First-principles data

Formula; Symmetry; Case; Theory; Remark; Result
the reaction Mo(CH2CHCH2)Cp(CO)2* → Mo(CH2CHCH2)Cp(CO)* + CO* on Mo(110) precovered with 2.9 CH2CHCH2 per nm²; -; 1.75 nm² cell; rev-vdW-DF2; "this method missed its lab check on clean surfaces' barriers; the layer rearranges into a higher form than its reference, and a lower one may exist; the search may have missed a lower arrangement of the layer; only an estimate, as no saddle converged"; "energy of the transition state relative to the gas-phase reactant -1.89 eV; energy of the transition state less that on the clean surface, both relative to the gas 2.90 eV"
SiH2I2 adsorbed on bare β-Ga2O3(010); -; coverage 0.73 per nm², intact; rev-vdW-DF2//r²SCAN+rVV10; "not checked against measurements; partly dissociated, with a bond stretched by over 18%; the surface is metastable, as it has a lower form; at best metastable, as a reacted form is lower in r2SCAN+rVV10"; adsorption energy (negative if bound) -1.65 eV
gaseous SeOF3; -; name: trifluorooxoselenium; ωB97M-V without VV10//ωB97X-D3(BJ); -; dipole moment 1.44 D
Ga4 Nb5; No. 193; r2SCAN structure; PBEsol + Boltzmann transport with a constant relaxation time; "the same calculation in r2SCAN missed its lab check on Hall coefficients for a constant mean free path; the mean Hall coefficient's sign depends on the scattering that is assumed"; "ordinary weak-field Hall coefficient at 295 K (negative if electron-like) (field along a) 0.824 ×10⁻¹⁰ m³/C; ordinary weak-field Hall coefficient at 295 K (negative if electron-like) (field along c) -9.39 ×10⁻¹⁰ m³/C; ordinary weak-field Hall coefficient at 295 K (negative if electron-like) (averaged over directions) -2.58 ×10⁻¹⁰ m³/C"
gaseous RuS; -; name: ruthenium monosulfide; r²SCAN-D4//ωB97X-D3(BJ); not checked against measurements; "vertical ionization energy 8.39 eV; vertical electron affinity 1.58 eV; adiabatic electron affinity 1.60 eV; anion vertical detachment energy 1.60 eV"
CH2CH* → CH2* + CH* on Co/Si-terminated CoSi(100); -; -; rev-vdW-DF2; not checked against measurements; reaction energy (each species adsorbed separately) 0.70 eV
dissociative attachment process e + CoF2Cl → F⁻ + CoFCl in the gas phase; -; -; B2GP-PLYP-D3(BJ)//ωB97X-D3(BJ); not checked against measurements; thermochemical threshold energy at 0 K -0.59 eV
o-HfO2; No. 29; interstitial O, charge -1, spin 1/2, about C1 symmetry, nucleus: Hf with 7 O at 2.05 to 2.21 Å, 2.07 Å from the atom with the most spin; r²SCAN on HSE06 geometries; "this charge is never the stable one; the electron may be partly the host's own"; net spin on the atom (in its Voronoi cell) -0.009 electrons
NF3 adsorbed on an amorphous Al2O3 surface carrying 7.2 F per nm²; -; coverage 0.90 per nm², intact; r²SCAN+rVV10; "not checked against measurements; partly dissociated, with a bond stretched by over 18%; one small patch, and a learned potential made the glass; the surface is metastable, as it has a lower form; at best metastable, as a reacted form is lower in r2SCAN+rVV10"; adsorption energy (negative if bound) -0.57 eV
zircon-type ZrSiO4; -; Zr vacancy defect, charge +1, spin 1/2, about C1 symmetry, nucleus: Si with 4 O at 1.62 to 1.63 Å, 3.47 Å from the atom with the most spin; DD-PBE0 on HSE06 geometries; "the state is in doubt; the isotropic part lacks core polarization"; "isotropic ²⁹Si hyperfine coupling a 0.90 MHz; axial ²⁹Si hyperfine coupling b (A∥ = a + 2b) -0.38 MHz"
fluorine-terminated silicon (110) with one Si-F bond per top-layer atom; -; "etch step (*Si)SiF3 → *SiF + SiF2(g) (SiF2 leaving; once the site has reacted with 2 F2), 1.25 nm² cell"; r²SCAN+rVV10; -; "change in the cell's outward dipole (at the transition state, from the surface before the step) 0.09 e Å; Hirshfeld charge of the reacting F atom (at the transition state) -0.19 e"
Al1 Au1; No. 11; -; PBEsol + Boltzmann transport; the same calculation in r2SCAN missed its lab check; "phonon-limited resistivity at 295 K (xx, along a) 15.7 μΩ cm; phonon-limited resistivity at 295 K (yy, along b) 12.9 μΩ cm; phonon-limited resistivity at 295 K (zz) 7.19 μΩ cm; phonon-limited resistivity at 295 K (xz) 1.06 μΩ cm; phonon-limited resistivity at 295 K (averaged over directions) 10.6 μΩ cm"
anatase TiO2 with 7 Ge for Ti in 8 formula units; -; one quasi-random cell, stress-free; HSE06 on r²SCAN+rVV10 geometries; "the same calculation in r2SCAN+rVV10 missed its lab check; these methods wrongly put other TiO2 phases below rutile"; energy relative to the rutile phase 152.6 meV per formula unit
Au_5/θ-TaN(0001) with 1 ML NH occupying the next N sites; -; unreacted with the surface; GGA-PBEsol; "the same calculation in r2SCAN+rVV10 missed its lab check; a larger cell may hold a lower, longer shape; an idealized termination"; energy of the heaped or upright form less the flat-lying form 0.32 eV
amorphous SiO2 with 4.1 OH/nm²; -; tricarbonyl(cycloheptatriene)molybdenum adsorbed, 1.45 nm² cell; HSE06-D3(BJ)//r²SCAN+rVV10; "not checked against measurements; one patch of a glass that a learned potential made; the slab has a lower form"; molecular adsorption energy (negative if bound) -1.27 eV
gaseous CuCl(OH)⁺; -; triplet, cation of: chloro(hydroxo)copper; ωB97X-D3(BJ); a ground state's spin is unsure; "Cu-Cl distance 2.076 Å; Cu-O distance 1.821 Å; Cl-Cu-O angle 173 degrees"
two-atom system of uncharged C and N in free space; -; lowest electronic state found, the interaction energy over the bare nuclei's repulsion; scalar-relativistic r²SCAN; not checked against measurements; "screening function (0.05 Å apart) 0.726; screening function (0.07 Å apart) 0.652; screening function (0.1 Å apart) 0.562; screening function (0.125 Å apart) 0.498; screening function (0.15 Å apart) 0.441; screening function (0.2 Å apart) 0.345"
gaseous GeBr⁻; -; triplet, anion of: bromogermylidyne radical; B2GP-PLYP-D3(BJ)//ωB97X-D3(BJ); the singlet is spin-contaminated, so the true gap is probably about twice this; electronic energy of the singlet relative to the triplet 0.25 eV
hydroxylated monoclinic ZrO2(-111), with 4.5 bridging OH per nm²; -; reaction butanal → butanal* (bound by its C and its O), 1.33 nm² cell; optB88-vdW//r²SCAN+rVV10; not checked against measurements; reaction energy (from the separated reactants to the adsorbed products) -1.11 eV
(O2)_i in amorphous In–Ga–Zn–O (In:Ga:Zn = 4:1:1); -; at a site beside a void where it rests at charge 0 as a triplet O2 molecule, with O bonded to no metal, and O bonded to no metal; DD-PBE0; "a learned potential made the glass; not checked against measurements, and a related check on crystals missed; one site in one model"; "transition level below conduction band (0/-2) 0.52 eV; transition level below conduction band (0/-1) 0.90 eV; transition level below conduction band (-1/-2) 0.15 eV"
the reaction CH2CH* → C2H2* + H* on Si-terminated Mo5Si3(110); -; -; rev-vdW-DF2; not checked against measurements; reaction energy (each species adsorbed separately) -0.37 eV
three-Ga-backed N dangling-bond trap near Si3N4 on polar-face GaN; -; 0.9 Å into the GaN from interface 2, the N face, (000-1), of GaN against Si3N4, total charge 0, reaction: N• + H2 → N-H + H; HSE; "one path at one site in one model; the released atom ends up bonded, not free; an end point may not be fully relaxed; the path dips below its end; not checked against measurements"; energy of the final state relative to the neutral dangling bond alone and H2 in the gas -0.52 eV
Si in place of one Ni atom 0.5 Å below the Ni/Si-terminated NiSi(111) surface; -; axes b < a < c; r²SCAN+rVV10 on rescaled rev-vdW-DF2 geometries; "the same calculation in rev-vdW-DF2 missed its lab check on pure metals; a host atom moved far off its site"; "substitution energy (Si taken from solid Si, Ni returned to ferromagnetic solid Ni) 0.88 eV; segregation energy (from the like site 4.0 Å deep, negative if this site is favored) -1.64 eV"
HfO2 in the antipolar Pbca structure, dual-substituted on the cation sublattice with 6.25% La and 3.12% W; -; stress-free, one quasi-random Hf29La2WO64 cell; GGA-PBEsol; not checked against measurements; energy relative to the polar Pca21 phase -16.5 meV per formula unit
gaseous Rh(EtCp); -; name: (ethylcyclopentadienyl)rhodium; B2GP-PLYP-D3(BJ)//ωB97X-D3(BJ); not checked against measurements; "adiabatic ionization energy 6.13 eV; vertical electron affinity 0.60 eV; adiabatic electron affinity 0.63 eV; anion vertical detachment energy 0.68 eV"
a polycrystalline C11b WSi2 interconnect line with a 1 nm nonconducting liner; -; trench twice as deep as wide, 295 K, diffuse walls, grains as long as the conductor is wide; r²SCAN + a Boltzmann-Landauer line model; "not checked against measurements; some of the line model's inputs missed their lab checks; the grain boundaries' resistance may depend on the cell; the grain boundaries' resistance may not be converged; another form of a grain boundary would change it"; "resistance per length (8 nm wide trench) 41700 Ω/μm; resistance per length (10 nm wide trench) 18800 Ω/μm; resistance per length (15 nm wide trench) 4790 Ω/μm; resistance per length (20 nm wide trench) 1900 Ω/μm; resistance per length (50 nm wide trench) 120 Ω/μm; resistance per length (12 nm wide trench) 10000 Ω/μm"
wurtzite AlN; No. 186; Al vacancy defect, in its lowest form at each charge; DD-r²SCAN; not checked against measurements; "transition level above valence band (-2/-3) 3.45 eV; pressure coefficient of the transition level's height above the valence band (-2/-3) 8 meV/GPa; pressure coefficient of the transition level's depth below the conduction band (-2/-3) 35 meV/GPa"
a-In–Ga–Zn–O with cation ratio In:Ga:Zn = 1:2:1; -; Zn atom (bonded to 4 O at 1.88 to 2.17 Å), defect-free, quenched sample 1; LAK on r²SCAN geometries; "such values missed their lab check; a learned potential made the glass"; quadrupole coupling C_Q of ⁶⁷Zn 25.2 MHz
an O vacancy in amorphous InGaZnO4 (cooled at 3 K/ps); -; 168-atom sample no. 1, Fermi level at the conduction band minimum, against ½O2; HSE06 (relaxed in HSE06); "a learned potential made the glass; not checked against measurements; the highest saddle's energy is only estimated"; lowest formation energy plus long-range migration barrier (charge +2) 3.75 eV
one aluminum atom on free-standing monolayer 1H-MoS2 with a vacancy of one molybdenum and three of its sulfur neighbours (cut from the upper face); -; -; r²SCAN+rVV10; "this method missed its lab check; the top is a crossing of two electronic states"; "energy relative to the free atom (at the transition state for passing through) -4.25 eV; energy relative to bulk Al (at the transition state for passing through) -0.51 eV; energy relative to an adatom on the pristine sheet (at the transition state for passing through) -2.67 eV"
an O vacancy near the interface of amorphous Al2O3 on amorphous InGa3Zn2O8; -; 0.7 Å into the amorphous Al2O3 from interface 1, total charge 0, reaction: the O vacancy + H2 → 2 H on its cations; r²SCAN+rVV10; "one path at one site in one model; not checked against measurements"; "energy of the transition state relative to the neutral site alone and H2 in the gas 1.17 eV; energy of the final state relative to the neutral site alone and H2 in the gas -0.93 eV"
polar orthorhombic (Pca21) ZrO2 with La on 6.25% of the cation sites and Nb on 6.25% of the cation sites; -; (001) film at -2% biaxial strain, one quasi-random Zr28La2Nb2O64 cell, single domain, axis 1 the long one and 3 along the polarization as counted from fluorite; r²SCAN+rVV10; not checked against measurements; "elastic constant C44 84 GPa; elastic constant C55 90 GPa; elastic constant C66 133 GPa"